DFT results

Formula  Case  Theory  Remark  min. d(Ru–Ru), intracluster [angstrom]  Shortest interatomic distance to O in the surface [angstrom]  sum of the Bader charges of the cluster atoms [e]  net Hirshfeld spin moment of the cluster [μ_B]  E_adh (vs. isolated cluster at its as-adsorbed geometry, positive if bound) [eV]
Ru_5 on hydroxylated m-HfO2(-111) (2.3 terminal and 2.3 bridging OH groups per nm²)  lowest-energy 2D structure, lying flat  r²SCAN+rVV10  the flat form isn't level  2.27  2.06  0.28  1.9  5.74